First-principles data

compound & symmetry & system & theory & remark & energy relative to the P4/mmm ordering with 33% unlike pairs [meV/atom] \\
\hline
KLaO$_6$Ti$_2$ & P4/mmm & P4/mmm order with 67% unlike pairs & RPBE & doubtful: it includes the strain energy of another functional's geometry & 18.55 \\
Ba$_2$BiO$_6$Sc & P4/mmm & P4/mmm order with 67% unlike pairs & MACE-MPA-0 (machine-learned potential) & - & -19.22 \\
BaHf$_2$O$_6$Sr & P4/mmm & P4/mmm order with 67% unlike pairs & r²SCAN & - & 2.029 \\
Hf2VRh & P4/mmm & P4/mmm order with 67% unlike pairs & MACE-MPA-0 (machine-learned potential) & - & 27.08 \\
BaSrTi$_2$O$_6$ (BST50) & P4/mmm & P4/mmm order with 67% unlike pairs & PBEsol & - & 3.484 \\
CoHf$_2$Mn & P4/mmm & P4/mmm order with 67% unlike pairs & RPBE & doubtful: it includes the strain energy of another functional's geometry & 19.70 \\